r2SCAN with spin–orbit coupling gives AgSc(SeO<sub>4</sub>)<sub>2</sub> in R-3 a valence-band spin splitting of 0.00 meV, a valence-band spin-splitting coefficient α of 0.00 eV Å, a CB spin splitting of 0.00 meV and a spin-splitting coefficient α for conduction electrons of 0.00 eV Å.
r2SCAN predicts that AgBiSn<sub>2</sub>S<sub>4</sub> in P2/m has a shear modulus of elasticity of 25.0 GPa, a Young's modulus of 66.4 GPa, a Poisson ratio of 0.33, a crystal density of 6.07 g/cm³, a bulk modulus B of 63.2 GPa and a universal anisotropic index of 0.90.